Crystal	Case	Method	Remark	¹⁷O quadrupolar coupling constant C_Q [MHz]
underdense amorphous InGaZnO4 of density 5.24 g/cm³	O atom (bonded to 2 Ga and 1 Zn at 1.84 to 2.14 Å), defect-free quenched configuration #2	r²SCAN with semicore states	such values missed their lab check; a learned potential made the glass	-5.58